{"compound": "bare (110)-oriented Mo", "system": "band of the umbrella of CH3 bonded to three Mo (mixed with the antisymmetric deformation of CH3 bonded to three Mo; one mode per cell) at the reacting site after the step AlMe2(OiPr) → AlMe(OiPr)* + Me*, 1.1 nm² cell", "method": "r2SCAN+rVV10", "remark": "the product may have lower forms", "relative weight of the specified vibration in the band [%]": 79}
{"compound": "reaction Si2H6* → 2 SiH3* on Si-terminated C54-TiSi2(111) precovered with 5.9 I per nm²", "system": "1.36 nm² cell", "method": "RPBE//rev-vdW-DF2", "remark": "the layer has a lower arrangement that the search missed; the saddle has no imaginary mode on a rigid slab; the surface itself rearranges; the layer rearranges into a higher form than its reference, and a lower one may exist; the reactant is unbound in this method, so this means little", "activation barrier relative to the adsorbed reactant [eV]": 1.98}
{"compound": "aqueous conversion of [Ce(C2HO4)(H2O)8]³⁺ (tricapped trigonal prismatic, singlet, ligand bound by 1 carboxyl O, protonated at carboxyl O) to [Ce(C2HO4)(H2O)6]³⁺ (square antiprismatic, singlet, ligand bound by 2 carboxyl O, protonated at carboxyl O)", "system": "balanced by liquid water; ligand, in any protonation state: oxalate", "method": "ωB97M-V/SMD//B3LYP-D4 with 12 explicit outer waters and a learned potential's vibrations", "remark": "not checked against measurements; unsure by about 10 kJ/mol", "standard-state Gibbs free energy change (25 °C) [kJ/mol]": 22.0}
{"compound": "Wulff-shaped particle of θ (C2/m) Al2O3", "system": "bare, from bulk and surface energies alone", "method": "LDA on r2SCAN+rVV10 geometries", "remark": "the same calculation in r2SCAN+rVV10 missed its lab check", "equivalent sphere diameter below which it is more stable than the α (corundum, R-3c) phase (at that phase's density) [nm]": 2.6}